DFT results

Q: What does HISS give for Ir$_{\mathrm{Si}}$ in alpha-quartz silicon(IV) oxide (spin-polarized, total moment 0 μB at charge state +1 and 1 μB at charge state 0, not the lowest-energy structure but a metastable one at charge state 0) (remark: such barriers missed their lab check, and real ones can be far lower)?
A: The classical thermal barrier for hole capture from the 1D configuration-coordinate model, starting charge state 0 is 0.75 eV and the nonradiative hole capture barrier in the Marcus approximation, charge state 0 before capture is 0.35 eV.

Task: estimate the hybrid DFT (HSE06) result for P$_{\mathrm{O}}$ in α-aluminum(III) oxide (net magnetization 0 μB (q = +5), 1 μB (q = +4)) (remark: it has rearranged away from the named sites; an unsure charge correction; such barriers missed their lab check, and real ones can be far lower).
Answer: classical thermal barrier for hole capture from the 1D configuration-coordinate model, starting charge state +4 0.13 eV and nonradiative hole capture barrier in the Marcus approximation, charge state +4 before capture 0.14 eV

Q: What does hybrid DFT (HSE06) give for the Sn$_{\mathrm{Hf}}$-V$_{\mathrm{O}}$ complex in monoclinic hafnium(IV) oxide (space group P2$_{1}$/c) (O sublattice position coordinated by 3 Hf atoms, mean separation 2.08 Å, total spin magnetization 0 μB (charge state +2), 1 μB (charge state +1), metastable state of the +2 defect) (remark: one charge is never the lowest (negative U); from an extrapolated curve; such barriers missed their lab check, and real ones can be far lower)?
A: The ΔE$_{b}$ for electron capture, q = +2 (classical, from potential energy curves along the configuration coordinate) is 0.27 eV.

Q: What does HISS give for Co on Si's site in zinc-blende SiGe (space group F-43m) (an ordered alloy, net spin 2 μB at charge -1 and 3 μB at charge -2) (remark: the carrier changes its orbital on the way; such barriers missed their lab check, and real ones can be far lower)?
A: The ΔE$_{b}$ for electron capture, q = -1 (classical, from potential energy curves along the configuration coordinate) is 0.50 eV, the Marcus activation energy for electron capture by the defect in charge state -1 is 0.58 eV and the nonradiative hole capture barrier in the Marcus approximation, charge state -2 before capture is 0.72 eV.

Task: estimate the DFT (r2SCAN) result for Hg$_{\mathrm{Si}}$ in 4H-carborundum (space group P6$_{3}$mc) (at a hexagonal (h) Si lattice site, total spin moment 1 μB in the -1 charge state and 0 μB in the -2 charge state) (remark: from an extrapolated curve; such barriers missed their lab check, and real ones can be far lower).
Answer: classical thermal barrier for hole capture from the 1D configuration-coordinate model, starting charge state -2 1.65 eV

Q: What does hybrid DFT (HSE06) give for interstitial Ca in diamond cubic Si (space group Fd-3m) (net spin 1 μB at charge +1 and 2 μB at charge 0) (remark: the spin is unsure; depends on the cell's size; from an extrapolated curve; such barriers missed their lab check, and real ones can be far lower)?
A: The ΔE$_{b}$ for electron capture, q = +1 (classical, from potential energy curves along the configuration coordinate) is 0.01 eV.

Task: estimate the DD-r2SCAN result for As$_{\mathrm{O}}$ in β-gallium sesquioxide (space group C2/m) (O sublattice position coordinated by 3 Ga atoms, mean separation 1.87 Å, total spin magnetization 0 μB (charge state +1), 1 μB (charge state 0), metastable state of the 0 defect) (remark: one charge is never the lowest (negative U); from an extrapolated curve; such barriers missed their lab check, and real ones can be far lower).
Answer: ΔE$_{b}$ for electron capture, q = +1 (classical, from potential energy curves along the configuration coordinate) 0.08 eV and Marcus activation energy for electron capture by the defect in charge state +1 0.05 eV

Task: estimate the DFT (r2SCAN) result for Rh$_{\mathrm{i}}$ in gallium mononitride (spin-polarized, total moment 1 μB at charge state 0 and 0 μB at charge state -1, not the lowest-energy structure but a metastable one at charge state 0) (remark: such barriers missed their lab check, and real ones can be far lower).
Answer: ΔE$_{b}$ for electron capture, q = 0 (classical, from potential energy curves along the configuration coordinate) 0.01 eV, Marcus activation energy for electron capture by the defect in charge state 0 0.01 eV and nonradiative hole capture barrier in the Marcus approximation, charge state -1 before capture 1.01 eV

Task: estimate the DFT (r2SCAN) result for the Ge$_{\mathrm{Si}}$-V$_{\mathrm{N}}$ complex in beta-trisilicon tetranitride (space group P6$_{3}$/m) (N sublattice position coordinated by 3 Si atoms, mean separation 1.74 Å, total spin magnetization 1 μB (charge state -2), 0 μB (charge state -3), metastable state of the -3 defect) (remark: such barriers missed their lab check, and real ones can be far lower).
Answer: ΔE$_{b}$ for electron capture, q = -2 (classical, from potential energy curves along the configuration coordinate) 0.01 eV and Marcus activation energy for electron capture by the defect in charge state -2 0.02 eV

Q: What does DD-r2SCAN give for Au$_{\mathrm{Ga}}$ in indium gallium zinc oxide (space group P2/m) (no cation disorder, net spin moment per supercell 1 μB in charge state +1 and 0 μB in charge state 0) (remark: from an extrapolated curve; such barriers missed their lab check, and real ones can be far lower)?
A: The classical thermal barrier for hole capture from the 1D configuration-coordinate model, starting charge state 0 is 0.04 eV.

Q: What does DD-r2SCAN give for Cr$_{\mathrm{Zr}}$ in baddeleyite (zirconium(IV) oxide) (net magnetization 2 μB (q = 0), 3 μB (q = -1)) (remark: the host also self-traps holes; such barriers missed their lab check, and real ones can be far lower)?
A: The classical thermal barrier for hole capture from the 1D configuration-coordinate model, starting charge state -1 is 0.12 eV and the nonradiative hole capture barrier in the Marcus approximation, charge state -1 before capture is 0.04 eV.

Task: estimate the DD-r2SCAN result for N$_{\mathrm{Al}}$ in aluminium nitride (spin-polarized, total moment 0 μB at charge state 0 and 1 μB at charge state -1, not the lowest-energy structure but a metastable one at charge state 0) (remark: a lower electronic state was found; such barriers missed their lab check, and real ones can be far lower).
Answer: ΔE$_{b}$ for electron capture, q = 0 (classical, from potential energy curves along the configuration coordinate) 2.22 eV, Marcus activation energy for electron capture by the defect in charge state 0 1.45 eV, classical thermal barrier for hole capture from the 1D configuration-coordinate model, starting charge state -1 0.96 eV and nonradiative hole capture barrier in the Marcus approximation, charge state -1 before capture 0.48 eV